Calculations on monoclinic ordered Sc0.25In0.25Al0.5N (C2/m, no. 12) with r²SCAN yield a mean electron effective mass of 0.60 m_e.
Calculations on tetragonal Cu2MnSiSe4 (I-42m, no. 121) (+1.6% biaxial strain in (001), no Poisson relaxation) with HSE06 yield a largest spin moment on one atom of 4.598 μB, an energy relative to the unstrained cell of 4.923 meV/atom and a mean in-plane stress, positive in tension of 2.133 GPa.
With r2SCAN+rVV10+SOC, we obtain for Mg2YZn4 (I4/mmm) a volume of 18.0 Å³/atom.
Calculations on tetragonal NbTiGe (I4/mmm, no. 139) with HSE12s (remark: without LO-TO splitting) yield a highest zone-center phonon frequency of 408 cm-1.
With r²SCAN, we obtain for orthorhombic ordered BaS0.2Se0.8 (Immm, no. 71) a static dielectric constant of 12.7.
With LDA, we obtain for tetragonal ordered Cd0.25Hg0.75Te (I-42m, no. 121) a computed band gap of 0.00 eV.
With evGW0@r2SCAN, we obtain for monoclinic Na2Ga2O2SSe (Pm, no. 6) (ε_biax = +2% in the (001) plane) a computed band gap of 4.50 eV.
Calculations on Sr2Sc2O5 (C2/m) (at 5 GPa) with r²SCAN yield a volume of 13.5 Å³/atom.
With GGA-PBEsol, we obtain for rhombohedral ordered In0.2Sc0.2Al0.6N (R3m, no. 160) (in the InGaAl3N5 lattice) a static dielectric constant of 10.2.
Calculations on tetragonal Ag2CuAsSe4 (I-4, no. 82) with PET-MAD-S 1.6 (machine-learned potential) yield a volume of 24.4 Å³/atom.
Calculations on trigonal Al3PSb2 (P3m1, no. 156) (in the Ga3PSb2 lattice) with PET-OMat-S+D3(BJ) (machine-learned potential) yield a lowest optical phonon at the zone centre (negative if imaginary) of 31.94 cm⁻¹.
Calculations on trigonal MgSc2GeO6 (P-3m1, no. 164) (ε_biax = +0.8% in the (0001) plane) with GGA-PBEsol yield an energy relative to the unstrained cell of 0.808 meV/atom and a mean in-plane stress, positive in tension of 1.411 GPa.
With r²SCAN, we obtain for monoclinic In2Ga4AsP3Sb2 (C2, no. 5) a formation energy of -0.31 eV/atom.
With r²SCAN, we obtain for tetragonal Rh5Cd (P4/mmm, no. 123) (+1.2% [110] uniaxial strain) a mean transverse strain of -0.375 %.
With GGA-PBEsol, we obtain for SrAgGa3 (I4mm) an elastic constant C33 of 102.0 GPa, an elastic constant C44 of 32.18 GPa, a Drude plasma energy (mean over directions) of 6.049 eV, a Drude plasma energy (in the basal plane) of 6.304 eV, a Drude plasma energy (along c) of 5.503 eV and a resistivity times mean free path, ρλ (mean over directions) of 12.43 10⁻¹⁶ Ω m².
Calculations on trigonal ZrMoSe3Te (P3m1, no. 156) ([1-100], [0001] shear strain component = +3%) with r2SCAN+rVV10 (remark: without LO-TO splitting) yield a highest zone-center phonon frequency of 298 cm-1.
With OFR2, we obtain for monoclinic NaSnH (P2_1/m, no. 11) a formation energy of -0.14 eV/atom.
With PET-OMAD-S (machine-learned potential), we obtain for orthorhombic ordered BaTeSe0.5S1.5 (Fmm2, no. 42) a bulk modulus of 40 GPa.
Calculations on monoclinic ordered AuGaSe1.5Te0.5 (C2, no. 5) with HSE06 yield a mean distance from the Au site to its 4 nearest neighbours of 2.736 Å.
Calculations on hexagonal Mg3Sc3Rh2 (P-62m, no. 189) with MS-PBEl yield a density of states within about 0.2 eV of the Fermi level of 0.645 states/eV per atom.
Calculations on rhombohedral indium(II) selenide (pressurized to 2 GPa) with LDA yield a computed smallest direct gap of 0.214 eV. Experimentally, InSe (rhombohedral, R3m) at ambient pressure has a smallest direct gap of 1.35 eV.
With MACE-MPA-0 (machine-learned potential), we obtain for triclinic Sc4GaB3O12 (P-1, no. 2) a volume of 12.3 Å³/atom.
With HSE06, we obtain for orthorhombic TiMoPtAl3 (Amm2, no. 38) a lowest optical phonon at the zone centre (negative if imaginary) of 118.0 cm⁻¹.
Calculations on rhombohedral La2AgC (R-3m, no. 166) with r²SCAN yield a volume of 24.9 Å³/atom.
Calculations on cubic Ba2InPO6 (Fm-3m, no. 225) (+2.25% biaxial strain in (001), no Poisson relaxation) with TASK yield a computed smallest direct gap of 1.619 eV.
Calculations on rhombohedral ordered PbS0.25Se0.5Te0.25 (R3m, no. 160) with LDA (remark: without LO-TO splitting) yield a highest zone-center phonon frequency of 200 cm-1.
With HSE06, we obtain for trigonal Sb5AlN3P3 (P3m1, no. 156) (remark: without LO-TO splitting) a highest zone-center phonon frequency of 670 cm-1.
With GGA-PBEsol, we obtain for monoclinic Ga2ScAsS3 (Cm, no. 8) a formation energy of -0.82 eV/atom.
Calculations on NiAs-type titanium(II) sulfide ([11-20], [1-100] shear strain component = +4.5%) with vdW-DF2 yield a computed band gap of 0.00 eV.
With GGA-PBEsol, we obtain for monoclinic Rb2Cd2OSe2 (C2/m, no. 12) a mean electronic relative permittivity of 5.189 and a long-wavelength refractive index (mean over directions) of 2.278.
With r²SCAN, we obtain for Hf2TiTaN (P4/mmm) a resistivity times mean free path, ρλ (in the basal plane) of 12.00 10⁻¹⁶ Ω m², a resistivity times mean free path, ρλ (along c) of 12.80 10⁻¹⁶ Ω m², a Poisson's ratio (Hill average) of 0.262, a longitudinal speed of sound in a polycrystal of 5.094 km/s, a transverse speed of sound in a polycrystal of 2.894 km/s and an elastic Debye temperature of 376.6 K.
Calculations on CsKNaLiTe2 (Pmm2) with r²SCAN yield a computed band gap of 2.59 eV.